When the band of the antisymmetric Hf-O stretch of O bonded to two Hf and Mo (mixed with the skeletal bend at Mo bonded to Cl and five O; skeletal bend at Hf bonded to seven O; one mode per cell) at the reacting site after the step O-H* + MoO2Cl2 → O-MoO2Cl* + HCl on hydroxylated monoclinic HfO2(001), with 7.6 bridging OH per nm² (1.1 nm² cell) is calculated with rev-vdW-DF2 (remark: such values missed their lab check in r2SCAN+rVV10; the product may have lower forms; less sure, as it couples to atoms that were held), the harmonic vibrational frequency is 641 1/cm. We ran r²SCAN with half a core hole on an O atom (neighbours Ga at 1.82 Å (which has 4 O), Zn at 1.95 Å (5 O), Zn at 2.06 Å (4 O), In at 2.14 Å (6 O)) in amorphous In-Ga-Zn-O (In:Ga:Zn = 2:1:3) (defect-free, quenched sample 5, 1 eV broadening, energy scale calibrated to ZnO's measured peak) (remark: not checked against measurements; a learned potential made the glass) and found that its X-ray absorption cross-section σ at O K-edge peak 1 of 2 is 1.19 Mb and its O K-edge XANES peak height (absolute cross section, 2nd of 2 peaks) is 0.69 Mb. We ran rev-vdW-DF2 on an ordered monolayer of the carboxylic acid C19H38O2 (R-COOH → RCOO* + ½ H2, R = octadecyl) on bare Cu(110) (4.46 molecules per nm², 2 per cell) (remark: not checked against measurements; a thicker slab binds a little more weakly) and found that its per-molecule reaction energy ΔEr (from the uncoated surface and gaseous reactant, ΔEr < 0 favorable) is -2.64 eV and its SAM formation energy per area vs the unfunctionalized surface and gas-phase precursor (favorable when negative) is -11.8 eV/nm². When the reaction Ru(chd)(CO)3* → Ru(chd)(CO)2* + CO* on Al-terminated RuAl(100) precovered with 1.2 chd per nm² (1.61 nm² cell, chd: 1,3-cyclohexadiene) is calculated with harmonic transition-state theory on rev-vdW-DF2 (remark: this method missed its lab check on clean surfaces' barriers; the saddle has no imaginary mode on a rigid slab; DFT didn't follow the whole path; may be too fast, as any rise to the separated fragments isn't counted), the log10(k1/s⁻¹), forward step, T = 200 °C is 2.5, the log10(k1/s⁻¹), forward step, T = 300 °C is 4.3 and the log10(k1/s⁻¹), forward step, T = 400 °C is 5.5. When gaseous Ga(acac)2 (name: bis(acetylacetonato)gallium) is calculated with binary-encounter-Bethe (BEB) theory on G0W0 levels//ωB97X-D3(BJ) (remark: not checked against measurements), the total electron impact ionisation cross-section at 50 eV is 32.3 Å², the total electron impact ionisation cross-section at 70 eV is 34.7 Å², the total electron impact ionisation cross-section at 100 eV is 34.3 Å², the total electron impact ionisation cross-section at 200 eV is 28.2 Å², the total electron impact ionisation cross-section at 500 eV is 17.1 Å² and the total electron impact ionisation cross-section at 1000 eV is 10.6 Å². We ran r²SCAN+rVV10 on the etch reaction ZrO2(s) + 4 CF3COOH(g) → Zr(CF3COO)4(g) + 2 H2O(g) of crystalline ZrO2 [P21/c] and found that its ΔE_overall per atom removed is 0.60 eV. We ran LAK on r²SCAN geometries on a Ga atom (bonded to 4 O; to 5 O without the defect; 2.51 Å from the defect) at an O vacancy (charge +2; the missing O was bonded to 2 Ga and 2 Zn; nearest metals Zn at 2.1 Å, Ga at 2.5 Å, Ga at 2.6 Å, Ga at 2.6 Å and Zn at 2.7 Å) in amorphous Ga-Zn oxide (Ga:Zn = 1:2) (remark: such values missed their lab check; a learned potential made the glass) and found that its ⁷¹Ga quadrupolar coupling constant C_Q is -13.4 MHz. We ran PBEsol ΔSCF on r²SCAN+rVV10 geometries on an I atom (bonded to 2 La of the surface; accepting 2 H bonds from O) of reacted SiH2I2 (split into H2ISi (on O) and I (on La)) on hydroxylated hexagonal La2O3(0001), with 10.0 OH per nm² (coverage 0.83 per nm²) (remark: not checked against measurements; one of several forms of this termination; the surface is metastable, as it has a lower form; other products may be lower; a little less sure, as it converged slowly) and found that its I 3d5/2 core-level shift (CLS) from the line of I bound to Si in gas-phase SiH2I2 is -4.02 eV. When thermal ALD of Ni on an Ni(111) substrate with sequential NiCp2, O2 and H2 exposures in that order (doses: 10 Pa for 2 s then 100 Pa for 10 s then 100 Pa for 10 s, with 5 s purges) is calculated with a mean-field microkinetic model on rev-vdW-DF2 (worse than guessing on published processes) (remark: this model missed its lab check; may miss an oxide, with no Hubbard U; the model has no sink for the precursor's carbon, so any that stays limits growth; self-limited growth; the cycles swing, perhaps falsely, and their mean is taken), the net growth per cycle (GPC) of Ni at 100 °C is 2.4 atoms/nm². When the bimolecular gas-phase insertion step SiF2 + ScBr3 → Sc(SiBrF2)Br2 is calculated with ωB97X-D3(BJ) (remark: a species has a lower isomer; the bond is only partly broken in the product), the interatomic distance of the former Sc–Br bond in the product is 2.57 angstrom, the Mayer bond order (MBO) of the cleaved Sc–Br bond in the product is 0.67, the length of the newly formed Sc–Si bond in the product is 2.64 angstrom, the MBO(Sc–Si) for the new bond in the product is 0.74, the length of the newly formed Si–Br bond in the product is 2.53 angstrom and the MBO(Si–Br) for the new bond in the product is 0.59. We ran r²SCAN+rVV10 on the reaction Al(CH3CN)* + 3 F* → AlF3(CH3CN)(g) at the added Al atom (originally bonded to 5 F) on α-AlF3(01-12) with one extra AlF3 formula unit (1.92 nm² cell) (remark: not checked against measurements; a state may be metastable) and found that its etch product desorption energy is 2.82 eV. We ran r²SCAN on r²SCAN+rVV10 geometries on the adsorbed product of the step S-H* + InMe3 → S-InMe2* + CH4 on zinc-blende ZnS(110) at 1 ML H2S (one per top Zn), a third of it split into SH and H (coverage 0.82 per nm²) (remark: the surface is metastable, as it has a lower form; the product may have lower forms) and found that its vacuum level (VL) shift due to the adsorbate, referenced to the adsorbate-free surface is -0.16 eV. We ran HISS on H interstitial in an amorphous In-Zn mixed oxide (In:Zn = 1:2 by moles of metal) (156-atom sample no. 7, Fermi level at the conduction band minimum, against ½H2) (remark: a learned potential made the glass; the activation energy is too high, to judge by measurements; corrected for the glass's own relaxation) and found that its combined formation (lowest) and long-range migration energy, E_f + Eb, in the +1 charge state is 0.05 eV. We ran rev-vdW-DF2 on the decomposition of adsorbed HCN to adsorbed CH and adsorbed N on silicon-terminated tetragonal WSi2(112) with 14.5 extra silicon atoms preadsorbed per square nanometer (1.24 nm² cell) (remark: this method missed its lab check on clean surfaces' barriers; the surface itself rearranges; the search may have missed a lower arrangement of the layer) and found that its reverse activation barrier from the separately adsorbed products is 2.23 eV, its TS energy vs. gas-phase reactant is -1.41 eV and its transition-state destabilisation relative to the clean surface, both energies referenced to the gas (positive = less stable) is -0.76 eV. When the band of the Si-O stretch of OH bonded to Si (mixed with the motion of the slab's own bonds; the higher in wavenumber of 2 such; 2 modes per cell) at the reacting site after the step O-HfCl3* + H2O → O-HfCl2(OH)* + HCl (earlier: HfCl4 binds at O-H and loses Cl as HCl) on Q³ α-cristobalite SiO2(101) surface (4.9 SiOH nm⁻²) (1.6 nm² cell) is calculated with r²SCAN+rVV10 (remark: such values missed their lab check in r2SCAN+rVV10; the product may have lower forms), the intensity-weighted band centre (harmonic) is 991 1/cm and the harmonic frequency of the deuterated isotopologue (D replacing H) is 959 1/cm. When wurtzite ZnO with Be on 8.33% of the cation sites ((0001) film at -1% biaxial strain, one quasi-random Zn44Be4O48 cell, lowest unconstrained path found for polarization reversal in 48 formula units) is calculated with HSE06 on r²SCAN+rVV10 geometries (remark: not checked against measurements), the ferroelectric switching barrier is 55.2 meV per formula unit.